[CCSD(T) with measured sublimation enthalpies] reaction of MoBr4 gas with 2 BH3 gas to form solid molybdenum, 2 BHBr2(g) and 2 H2(g): reaction enthalpy at 298 K = -3.12 eV
[ωB97M-V with measured sublimation enthalpies] RuCl4(g) → Ru(s) + 2 Cl2(g) (remark: this method missed its lab check): reaction enthalpy at 298 K = 0.87 eV
[ωB97M-V with measured sublimation enthalpies] reaction Rh(acac)3(g) + 24 N2O(g) → Rh(s) + 15 CO2(g) + 21/2 H2(g) + 24 N2(g), acac: acetylacetonate (remark: this method missed its lab check): reaction enthalpy at 298 K = -70.87 eV
[ωB97M(2) with measured sublimation enthalpies] reaction of IrF6 gas with 3 HCOOH gas to form solid iridium, 3 CO2(g) and 6 HF(g) (remark: the same calculation in ωB97M-V missed its lab check): reaction enthalpy at 298 K = -7.50 eV